DFT results

We ran r2SCAN meta-GGA on Hf substituting for Ta in TaRhCo4 in F-43m (1 in 4) and found that its density of states N(E) averaged over approximately EF ± 0.4 eV is 1.018 states/eV per atom, its spin polarisation in the vicinity of the Fermi level is -58.34 %, its total spin moment per cell is 28.55 μ_B and its highest spin moment of any atom is 1.870 μ_B.

When a neutral nickel-on-ruthenium antisite in hexagonal Ru2CoNi in P-6m2 (36-atom supercell) is calculated with DFT (PBEsol), the density of states N(E) averaged over approximately EF ± 0.4 eV is 1.270 states/eV per atom, the spin polarisation in the vicinity of the Fermi level is 6.11 % and the highest spin moment of any atom is 1.134 μ_B.

When ZrMo3S7Cl in P1 (far pair) is calculated with optB88-vdW, the density of states N(E) averaged over approximately EF ± 0.4 eV is 0.383 states/eV per atom.

When a silicon-on-palladium substitution (site 1 of 2) in D022 TaPd3 (site fraction 1/27) is calculated with r2SCAN meta-GGA, the density of states N(E) averaged over approximately EF ± 0.4 eV is 0.381 states/eV per atom.